DFT results

- rutile SnO2 in P42/mnm, Hg on Sn's site, charge +1, spin 1/2, about C2h symmetry: DD-PBE0 on HSE06 geometries total spin population on the Hg atoms 0.16 electrons, total spin population on the O atoms 0.85 electrons, total spin population on the Sn atoms -0.01 electrons